{"formula": "rhombohedral Al2In3P2Sb3", "sg": "R3m", "case": "ε_[1-100] = +1.2%, uniaxial", "xc": "DFT (r2SCAN)", "volume [Å³ per atom]": 29.2}
{"formula": "tetragonal IrBaCs2O4", "sg": "I-4m2", "xc": "DFT (r2SCAN)", "remark": "not the ground state", "volume [Å³ per atom]": 20.8}